Computed values

bare Ru(0001) surface relative to amorphous SiO2 with 4.1 OH nm⁻², initial uptake of tricarbonyl(trimethylenemethane)ruthenium after the inhibitor (dimethylamino)trimethylsilane (100 Pa; a full layer wherever it stays), at 10 Pa precursor by transition-state theory on r2SCAN+rVV10 (no better than guessing on published processes) (remark: this method missed its lab check on sticking probabilities; first steps on ideal surfaces, not a film's selectivity; one patch of a glass that a learned potential made; the limits are for a further step that takes 1 s or no time; the reference surface relaxed to a lower form; the slab has a lower form; this approach missed its lab check on selectivity; uptake on Ru(0001) is rough; uptake on SiO2 is rough) => minimum log10 ratio of the uptake rate on Ru(0001) to that on SiO2 at 150 °C 19.2, minimum log10 ratio of the uptake rate on Ru(0001) to that on SiO2 at 250 °C 15.5, log10(uptake rate on Ru(0001) / uptake rate on SiO2) at 150 °C, upper limit 22.8, log10(uptake rate on Ru(0001) / uptake rate on SiO2) at 250 °C, upper limit 20.4